Within DFT (r2SCAN), a (010) slab of Cr1 Pt5 (approximately 12 Å thick, with Ir on the outermost Pt sites) is found to have a theoretical band gap of 0.0 eV.

Within DFT (PBEsol), orthorhombic ordered GaP<sub>0.6</sub>Sb<sub>0.4</sub> (Imm2, no. 44) is found to have a theoretical band gap of 0.2 eV.